First-principles data

Task: estimate the r²SCAN+D3(BJ) result for tetragonal Pt4Au (space group I4/m).
Answer: computed band gap 0.00 eV

When KTaO3 (Pm-3m) is measured, the band gap is 3.6 eV (n-type).
Q: What does TM give for orthorhombic KTaO3 (space group Cmmm)?
A: The computed band gap is 2.26 eV.